| Compound | Symmetry | Case | Functional | Remark | Result | measured |
|---|---|---|---|---|---|---|
| Cs2ZrBr5I | I4mm | - | rev-vdW-DF2 | - | heat of formation -1.94 eV per atom | - |
| delafossite YCuO2 | R-3m | -1% [11-20] uniaxial strain | r2SCAN+D3(BJ) | - | lowest zone-center optical phonon frequency (negative if imaginary) 126.6 cm⁻¹; relative permittivity ε_r (electronic contribution, averaged over directions) 4.660; long-wavelength refractive index n_∞ averaged over polarisation directions 2.159 | - |
| yttrium(III) selenide | Fddd | at the lattice parameters of Y2S3 | hybrid DFT (HSE06) | without LO-TO splitting | highest phonon wavenumber at q = 0 (without LO–TO splitting) 256 cm⁻¹ | - |
| SnGe3SeTe3 | Pm | ε_biax = -0.5% in the (001) plane | rVV10 | - | lowest zone-center optical phonon frequency (negative if imaginary) 17.17 cm⁻¹ | - |
| Sn6Si3Ge | R3m | at 1.5 GPa | PBE0 | - | volume 28.1 Å³/atom | - |
| silicon monosulfide | Cmc2_1 | ε_biax = +2% in the (010) plane | PBEsol+D3(BJ) | doubtful: the cell's symmetry or starting geometry may have kept it from a lower structure | electronic density of states near the Fermi level (within about 0.2 eV) 0.054 states/eV per atom; strain-induced change in total energy 7.553 meV/atom; avg. in-plane stress (+ = tension) 2.119 GPa | - |
| Ag5Sn | R32 | +3.6% biaxial (10-10) strain at constant perpendicular cell length | DFT (r2SCAN) | - | lowest zone-center optical phonon frequency (negative if imaginary) 47.47 cm⁻¹ | - |
| RbInS2 | I-4m2 | on the lattice of KInS2 | DFT-LDA | - | calculated lowest direct bandgap 1.827 eV | - |
| MoFe2InN | P4/mmm | - | DFT (PBEsol) | - | electronic density of states near the Fermi level (within about 0.2 eV) 0.573 states/eV per atom; spin polarisation of the electronic states near the Fermi level -59.59 %; polycrystalline shear modulus in the Voigt-Reuss-Hill approximation 114.6 GPa; VRH Young's modulus 293.1 GPa; elastic stiffness c11 355.3 GPa; elastic stiffness c12 169.8 GPa | - |
| berndtite (tin disulfide) | P-3m1 | - | r2SCAN+D3(BJ) | - | volume 23.0 Å³/atom | - |
| nickel(II) oxide | R-3m | - | DD-PBE0 | - | magnetic moment per atom 0.00 Bohr magnetons per atom | - |
| B3GaAs4 | P3m1 | - | DFT-LDA | - | electronic density of states near the Fermi level (within about 0.2 eV) 0.109 states/eV per atom | - |
| B2 TiRu | Pm-3m | - | optB86b-vdW | - | calculated E_g 0.00 eV | band gap = 0 eV (B2, a metal, no gap) |
| BaCaTe2 | R3m | on the lattice of BaSrTe2 | DFT (PBEsol) | - | calculated E_g 1.59 eV | - |
| MgGa2Se3Te | P1 | - | DFT (r2SCAN) | - | volume 27.4 Å³/atom | - |
| In3Ga2P4Sb | Cm | [100], [010] shear strain component = +2.25% | hybrid DFT (HSE06) | - | lowest zone-center optical phonon frequency (negative if imaginary) 60.70 cm⁻¹ | - |